Simulation summary

wurtzite GaN with Sc on 33.3% of the cation sites, (0001) film at +2% biaxial strain, one quasi-random Ga32Sc16N48 cell, uniform polarization reversal through the layered hexagonal structure
functional: DFT (r2SCAN)
spontaneous polarization (half the charge switched along c): 106.1 μC/cm²

Gd-doped wurtzite GaN with Gd on 16.7% of cation sites, (0001) film with εxx = εyy = +2% in the film plane, one Ga40Gd8N48 SQS supercell, all dipoles reversed together via the layered hexagonal structure
functional: DFT (r2SCAN)
spontaneous polarization (half the charge switched along c): 111.9 μC/cm²